Computed values

Hf2RuVO8 in Cmm2
functional: PBE
total magnetic moment per atom: 0.08 μB/atom

hcp titanium
functional: r2SCAN
DOS within ~0.2 eV of EF: 0.810 states/eV per atom

InAlAsSb in Pm, +0.75% uniaxial strain along [100]
functional: r2SCAN
longest center-to-vertex distance in the As coordination polyhedron: 2.712 Å

MoCoNi2 in F-43m
functional: PBEsol
formation energy: 0.07 eV per atom

A15 trivanadium silicide
functional: PBEsol
formation energy: -0.52 eV per atom
measured: formation enthalpy -154.9 kJ/mol (cubic)

palladium silicide in Fm-3m
functional: r2SCAN
DOS within ~0.2 eV of EF: 0.562 states/eV per atom
average electron speed at the Fermi level: 5.805 10⁵ m/s

Li3LaPBi in P3m1
functional: PBE
crystal density: 5.239 g/cm³
average nearest-neighbor distance: 2.731 Å
unit cell dimension a: 4.488 Å
lattice parameter c: 7.264 Å
mean distance d_avg of the 10 nearest atoms from the Bi site: 3.034 Å

brookite (titanium dioxide), -1% uniaxial strain along [001]
functional: GFN1-xTB (tight binding)
theoretical lowest direct bandgap: 2.115 eV
measured: unstrained TiO2 (brookite, Pbca): band gap 3.0 eV

NiCuSe2S2 in P2/m, +4.5% shear strain between [010] and [100]
functional: PBEsol
average nearest-neighbor distance: 2.283 Å
smallest first-neighbour distance of selenium: 2.370 Å
longest center-to-vertex distance in the Se coordination polyhedron: 2.425 Å

Cu2O in Pn-3m
functional: MS2
theoretical energy gap: 0.60 eV
measured: band gap 2.1 eV (direct)

Mg2SiGeO6 in R3
functional: r2SCAN
electron effective mass: 0.41 m_0

CoCu3Al3 in R3m, -1.2% biaxial strain in the (0001) plane
functional: LDA
total magnetic moment per atom: 0.05 μB/atom

Li2CdSnSi2 in R3m
functional: PBEsol
formation energy: -0.10 eV per atom

Ni3V2Sb4 in P63/mmc
functional: PBE
cell volume per atom: 17.7 Å3/atom

dolomite-type CaB2SnO6, at 6 GPa
functional: optB88-vdW
electron effective mass: 0.75 m_0

ordered Hf0.5Ti0.5O2 in I-4m2, +1.5% biaxial strain in the (110) plane
functional: LDA
remark: doubtful
hole effective mass (harmonic mean over directions): 2.636 m_0